First-principles data

According to r²SCAN+rVV10, Rb2NaPaTe4 (P2/m) (at 300 K) has a median free path of the heat carriers of 12 nm, a median vg of heat-carrying phonons of 1.3 km/s and a median lifetime of heat-carrying phonons of 9.0 ps.
At the r²SCAN+rVV10 level, Ba₆SbP₃ (P2₁/m) (at 600 K) shows a median free path of the heat carriers of 7.8 nm, a median vg of heat-carrying phonons of 1.5 km/s and a median lifetime of heat-carrying phonons of 5.4 ps.
At the r2SCAN level, filled skutterudite ThRu₄P₁₂ (at 300 K) shows a median free path of the heat carriers of 34 nm, a median vg of heat-carrying phonons of 3.6 km/s and a median lifetime of heat-carrying phonons of 11 ps.
At the r2SCAN level, Ca₃GaN₃ (P6₃/m) (at 300 K) shows a median free path of the heat carriers of 51 nm, a median vg of heat-carrying phonons of 3.9 km/s and a median lifetime of heat-carrying phonons of 13 ps.
According to r2SCAN, Mg₂ZnWN₄ (I4̄2m) (at 600 K) has a median free path of the heat carriers of 76 nm, a median vg of heat-carrying phonons of 3.4 km/s and a median lifetime of heat-carrying phonons of 21 ps.
At the r²SCAN+U level, O'3-sodium nickel dioxide (C2/m) (at 600 K) shows a median free path of the heat carriers of 7.1 nm, a median vg of heat-carrying phonons of 3.7 km/s and a median lifetime of heat-carrying phonons of 1.8 ps.
At the r2SCAN level, La3MnFeS7 (P63) (at 600 K) shows a median free path of the heat carriers of 22 nm, a median vg of heat-carrying phonons of 2.3 km/s and a median lifetime of heat-carrying phonons of 6.4 ps.
According to r2SCAN, orthorhombic dicobalt silicide (at 600 K) has a median free path of the heat carriers of 11 nm, a median vg of heat-carrying phonons of 3.3 km/s and a median lifetime of heat-carrying phonons of 2.7 ps.
At the r²SCAN+U level, V₂O₃F (Imma) (at 300 K) shows a median free path of the heat carriers of 35 nm, a median vg of heat-carrying phonons of 4.1 km/s and a median lifetime of heat-carrying phonons of 7.4 ps.
According to r2SCAN, SrGeS₂ (Pmc2₁) (at 600 K) has a median free path of the heat carriers of 8.1 nm, a median vg of heat-carrying phonons of 2.4 km/s and a median lifetime of heat-carrying phonons of 2.9 ps.
At the r2SCAN level, Gd₃(BO₃)₂F₃ (C2/c) (at 600 K) shows a median free path of the heat carriers of 7.1 nm, a median vg of heat-carrying phonons of 2.7 km/s and a median lifetime of heat-carrying phonons of 2.1 ps.
At the r²SCAN+rVV10 level, CrV₂S₆ (P2/c) (at 300 K) shows a median free path of the heat carriers of 56 nm, a median vg of heat-carrying phonons of 2.9 km/s and a median lifetime of heat-carrying phonons of 17 ps.